Simulation summary

intermetallic Ti₄CrAl₃ in P4/mmm, no. 123 by r²SCAN => magnetic moment 0.00 μB/atom
Sc2VTe5 in C2/m by r²SCAN+rVV10 (remark: the magnetic order is undecided) => magnetic moment 0.28 μB/atom
Y₂NiBC₂ in P4/nmm, no. 129 by r²SCAN => magnetic moment 0.00 μB/atom
intermetallic NbCo₂ in I4/mmm, no. 139 by r²SCAN+D3 => magnetic moment 0.00 μB/atom
ScRhZnAl in F-43m by r²SCAN => magnetic moment 0.00 μB/atom
titanium silicide (Ti₂Si₅) in Cmcm, no. 63 by r²SCAN => magnetic moment 0.00 μB/atom
cotunnite HfO2 in Pnma by r²SCAN+rVV10 => magnetic moment 0.00 μB/atom
TiTa₂AgZnSn₂Ge in P4/nmm, no. 129 by r²SCAN => magnetic moment 0.00 μB/atom
zinc beryllium sulfide (ZnBe₂S₃) in I4̄m2, no. 119 by r²SCAN+rVV10 => magnetic moment 0.00 μB/atom
Ti6Fe7Zn5 in R-3m by r²SCAN => magnetic moment 0.49 μB/atom
scandium tin oxide (Sc₂SnO₄) in Pnma, no. 62 by r²SCAN+rVV10 => magnetic moment 0.00 μB/atom
sodium nickel scandium oxide (Na₂NiSc₂O₅) in R3m, no. 160 by r²SCAN (remark: the magnetic order is undecided) => magnetic moment 0.20 μB/atom
Mg₂Si₃(BF₄)₄F₁₂ in P3, no. 143 by r²SCAN => magnetic moment 0.00 μB/atom
holmium cobalt boride (Ho₃Co₁₁B₄) in P6/mmm, no. 191 by r²SCAN (remark: 4f moments left out; the magnetic order is undecided) => magnetic moment 0.60 μB/atom [experimental value: Ho3Co11B4 (phase not stated): saturation moment per atom = 0.7656 μB (4.2 K, at 8 T)]
intermetallic ZrCo₅Rh₄ in P4/m, no. 83 by r²SCAN => magnetic moment 1.21 μB/atom
mercury thorium selenide (HgThSe₄) in C2/m, no. 12 by r²SCAN+rVV10 => magnetic moment 0.00 μB/atom